Computed values

A (0001)-oriented surface of Pd1 Te1 [R-3m] was studied in the study of adsorption in BEEF-vdW (on RPBE's structures), where its σ_BEEF-vdW(ΔE_ads(O)) equals 0.13 eV, its Bayesian error estimate for the OOH adsorption energy (BEEF-vdW) equals 0.31 eV and its Bayesian error estimate (BEEF-vdW) for the difference in oxygen and OOH adsorption energies equals 0.20 eV. Within r²SCAN+rVV10, a neutral Se vacancy in ordered Mg0.2Hg0.4Cd0.4Se [C2] (Se-rich regime) is found to have an E_f of 2.04 eV. Within BEEF-vdW, Pd15 Th4 Zn1 [P4/mmm] is found to have a mean atomic volume of 18.5 Å3/atom. A (101)-oriented surface of Pt1 Se1 [P4_2/mmc] was studied in r2SCAN, where its non-dissociative CO2 adsorption energy with the r2SCAN functional equals -0.28 eV. Hf6 O35 S1 Sr24 [P1] was studied in r2SCAN, where its modulus of rigidity (G) equals 47 GPa and its elastic modulus (E) equals 121 GPa. Al1 Ca2 F7 [Pnma] was studied in r2SCAN, where its calculated density equals 3.12 g/cm3, its energy relative to competing phases equals 1 meV per atom and its crystal binding energy relative to isolated atoms equals 5.48 eV per atom. ordered BiSbTe1.5Se1.5 [R3m] was studied in r²SCAN+rVV10, where its mean atomic volume equals 31.0 Å3/atom. A (10-11)-oriented surface of Co6 Ge6 Mg1 [P6/mmm] was studied in RPA, on RPBE's structures, where its E_ads^RPA(CO) equals -1.46 eV. Within r²SCAN+rVV10, ordered Hg0.75Zn0.25S [P-43m] is found to have a calculated density of 6.92 g/cm3, an energy relative to competing phases of 42 meV per atom and a crystal binding energy relative to isolated atoms of 2.41 eV per atom. A (111)-oriented surface of B1 Co6 Sn2 [Fm-3m] was studied in r2SCAN, where its work function φ equals 4.39 eV. Ba1 Ga2 Ge1 Se6 [P1] was studied in r2SCAN, where its calculated density equals 5.00 g/cm3, its energy relative to competing phases equals 6 meV per atom and its crystal binding energy relative to isolated atoms equals 3.66 eV per atom. In the lab, Ba1 Ga2 Ge1 Se6 (trigonal, R3) shows a density of 5.201 g/cm³ (X-ray density). Within PBEsol, N4 Ta1 Ti4 [I4/m] is found to have a calculated E_g of 0.00 eV.